Compound; Space group; Case; Theory; Result
Pt3Co; R-3m; -; HSE12s; theoretical band gap 0.0 eV
Sn4MoS10; C2/m; freestanding sheet, 2 layers; PBEsol+DMFT; "largest persistent d-electron local moment in the paramagnet 1.393 μ_B; instantaneous d-shell moment (maximum over sites) 2.154 μ_B"
Ti7As2S2; Imm2; oxygen atom occupying a sulfur lattice site, 1 in 6; r2SCAN+rVV10; substitution energy -0.1 eV
antiperovskite SnBa3O; -; silicon atom occupying a tin lattice site, 1 in 7; DFT (r2SCAN); substitution energy 1.3 eV